{"compound": "Ca6Te5", "space_group": "C2/m, monoclinic", "method": "r2SCAN+rVV10", "hydrostatic pressure coefficient of the energy gap [meV/GPa]": -1.1, "calculated bandgap volume deformation potential αV [eV]": 0.04, "calculated change in the smallest direct energy gap per unit volumetric strain [eV]": 0.07, "inverse volume compressibility [GPa]": 35.7}
{"compound": "AgAlGeS4", "space_group": "I-4", "method": "r2SCAN shifted to the HSE06 gap", "long-wavelength index of refraction": 2.28, "electronic contribution to the dielectric constant": 5.20, "refractive index n (λ = 589 nm)": 2.38, "Δn(λ → ∞)": 0.052, "double refraction for 589 nm light": 0.051, "νd": 17}
{"compound": "PtRuW2", "space_group": "P4/mmm, tetragonal", "method": "r²SCAN", "heat of formation [eV/atom]": -0.15}
{"compound": "Cu4PdPt4", "space_group": "I4/mmm, tetragonal", "method": "r²SCAN", "calculated E_gap [eV]": 0.00}
{"compound": "FeGa2Pd4Sc", "space_group": "P4/mmm, tetragonal", "method": "r²SCAN", "average net Bader charge per Sc atom [e]": 1.64, "average net Bader charge per Fe atom [e]": 0.71, "average net Bader charge per Pd atom [e]": -0.76, "average net Bader charge per Ga atom [e]": 0.34}
{"compound": "Sc2CoAg", "space_group": "P4/mmm", "method": "r²SCAN", "unscreened free-electron (Drude) plasma energy [eV]": 4.38, "lowest bare plasma energy over all polarisations [eV]": 3.15, "position of the lowest plasmon resonance [eV]": 12.13, "solar absorptivity of the opaque material [%]": 45, "luminous transmittance of a 10 nm thick film [%]": 36, "hyperbolic bandwidth [eV]": 0.07}
{"compound": "C2Mg3O7", "space_group": "I-42m, tetragonal", "method": "r²SCAN", "V/N [Å³ per atom]": 13.2}
{"compound": "BaP3NO11", "space_group": "P21/c", "method": "r2SCAN shifted to the HSE06 gap", "energy at which direct absorption first reaches 1 per micrometre [eV]": 5.01, "calculated absorption onset relative to the band gap [eV]": 0.01, "energy at which direct absorption first reaches 10 per micrometre [eV]": 5.34, "direct absorption coefficient at 589 nm [per μm]": 0.00, "ideal solar cell efficiency for a 0.5 μm thick absorber with direct absorption only [%]": 0.0}
{"compound": "B4O7Rb2", "space_group": "P-1, triclinic", "method": "r²SCAN", "mh* at 17° from [1−10] [mₑ]": 6.9, "mh* at 6° from [110] [mₑ]": 19}
{"compound": "Mo2V5W5", "space_group": "C2/m, monoclinic", "method": "r²SCAN", "heat of formation [eV/atom]": -0.10}
{"compound": "C12H24Cl4CuN6O8S2", "space_group": "P-1, triclinic", "method": "HSE", "calculated smallest direct gap [eV]": 3.23}
{"compound": "Au2Ca4Sr", "space_group": "P2_1/m, monoclinic", "method": "r²SCAN", "DOS at the Fermi level (SOC included) [per eV per atom]": 0.79}
{"compound": "Au11PdSr", "space_group": "C2/m, monoclinic", "method": "r²SCAN", "unscreened free-electron (Drude) plasma energy [eV]": 5.12, "lowest bare plasma energy over all polarisations [eV]": 4.08, "plasmonic figure of merit −ε′/ε″ at 633 nm": 0.63, "solar absorptivity of the opaque material [%]": 34, "luminous transmittance of a 10 nm thick film [%]": 35, "hyperbolic bandwidth [eV]": 0.00}
{"compound": "Er5Mg24", "space_group": "I-43m, cubic", "method": "r²SCAN", "density of states at the Fermi energy [per eV per atom]": 0.60}
{"compound": "monoclinic BaBiO3", "space_group": "C2/m, monoclinic", "method": "HSE", "calculated smallest direct gap [eV]": 1.77, "calculated Eg^SOC [eV]": 0.59, "calculated direct band gap with SOC [eV]": 1.70}
{"compound": "Pr2Te6Tl3Tm", "space_group": "C2/m, monoclinic", "method": "r2SCAN+rVV10", "conduction-band effective mass at 2° from the a axis [mₑ]": 0.42, "me* along b [mₑ]": 0.59, "me* at 2° from the ab-plane normal [mₑ]": 3.1}
{"compound": "BaMn2As2", "space_group": "I4/mmm", "method": "r2SCAN shifted to the HSE06 gap", "no(589 nm)": 3.63, "c-axis refractive index at 589 nm": 4.13}
{"compound": "Ca3S2Se", "space_group": "Immm, orthorhombic", "method": "r²SCAN", "hydrostatic pressure coefficient of the energy gap [meV/GPa]": -40.1, "calculated bandgap volume deformation potential αV [eV]": 2.32, "calculated change in the smallest direct energy gap per unit volumetric strain [eV]": 1.23, "inverse volume compressibility [GPa]": 57.9}
{"compound": "IrO6Sr2Zr", "space_group": "Fm-3m, cubic", "method": "r²SCAN", "spectral reflectance R(λ) at 450 nm [%]": 16, "spectral reflectance R(λ) at 550 nm [%]": 13, "spectral reflectance R(λ) at 633 nm [%]": 11, "spectral reflectance R(λ) at 650 nm [%]": 11}
{"compound": "Mo2O2(PO4)(P2O7)", "space_group": "Cc", "method": "r2SCAN+U shifted to the HSE06 gap", "long-wavelength index of refraction": 1.84, "electronic contribution to the dielectric constant": 3.38, "refractive index n (λ = 589 nm)": 1.86, "Δn(λ → ∞)": 0.122, "double refraction for 589 nm light": 0.084, "energy at which direct absorption first reaches 1 per micrometre [eV]": 1.57}
{"compound": "Cl8CsFe2Pb", "space_group": "P-1, triclinic", "method": "r2SCAN+U+rVV10", "DOS at the Fermi level (SOC included) [per eV per atom]": 0.61}
{"compound": "F3OV", "space_group": "Cm, monoclinic", "method": "r2SCAN+rVV10", "density of states effective mass of holes [mₑ]": 21, "300 K effective density of valence-band states NV [per cm³]": 2.4e+21, "energy separation between the two highest valence bands [eV]": 0.13}
{"compound": "AgCsF6Na", "space_group": "C2, monoclinic", "method": "HSE", "calculated E_gap [eV]": 2.23}
{"compound": "F8Na2NiPb", "space_group": "Cmmm, orthorhombic", "method": "r2SCAN+U", "DOS effective mass md* of the conduction band [mₑ]": 1.2, "effective density of states in the conduction band at room temperature [per cm³]": 3.2e+19, "separation between the lowest conduction band and the next one of the same spin [eV]": 0.54, "density of states effective mass of holes [mₑ]": 25, "300 K effective density of valence-band states NV [per cm³]": 3.1e+21, "energy separation to the next valence band of the same spin [eV]": 0.12}
{"compound": "FePt2V2", "space_group": "C2/m, monoclinic", "method": "r²SCAN", "local magnetic moment on V [Bohr magnetons]": 1.46, "local magnetic moment on Fe [Bohr magnetons]": -2.89, "local magnetic moment on Pt [Bohr magnetons]": -0.05}
{"compound": "Co5PtS8", "space_group": "F-43m, cubic", "method": "r²SCAN", "occupation n_3d per Co atom": 7.6, "Co 3d-band center vs. EF (occupied states) [eV]": -2.07, "occupation n_5d per Pt atom": 8.6, "Pt 5d-band center vs. EF (occupied states) [eV]": -3.48, "occupation n_3p per S atom": 4.5, "S 3p-band center vs. EF (occupied states) [eV]": -4.39}
{"compound": "Pd3Au4In", "space_group": "Immm", "method": "r²SCAN", "imaginary part of the interband dielectric function at 3 eV": 8.9, "imaginary part of the interband dielectric function at 5 eV": 5.6}
{"compound": "AuK2Se4V", "space_group": "Fddd, orthorhombic", "method": "r2SCAN+rVV10", "potassium electric field gradient (Vzz) [×10²¹ V/m²]": 0.48, "asymmetry parameter of the electric field gradient at K": 0.23, "magnitude of the K quadrupole coupling constant [MHz]": 0.706, "highest NQR transition frequency for K [MHz]": 0.356, "vanadium electric field gradient (Vzz) [×10²¹ V/m²]": -1.06, "asymmetry parameter of the electric field gradient at V": 0.59}
{"compound": "BiGa2Rh5Y2", "space_group": "P4/mbm, tetragonal", "method": "r²SCAN", "DOS at the Fermi level (SOC included) [per eV per atom]": 0.25}
{"compound": "Cu2Rh", "space_group": "P-3m1, trigonal", "method": "r²SCAN", "imaginary part of the interband dielectric function at 3 eV": 11, "imaginary part of the interband dielectric function at 5 eV": 5.3}
{"compound": "Nb2GeC MAX phase", "space_group": "P63/mmc", "method": "r²SCAN", "calculated E_gap [eV]": 0.00, "measured": "band gap = 0 eV (a metal, no gap)"}
{"compound": "CeCs2Se4Sr", "space_group": "P2/m, monoclinic", "method": "r2SCAN+rVV10", "energy separation between the two highest valence bands [eV]": 0.12}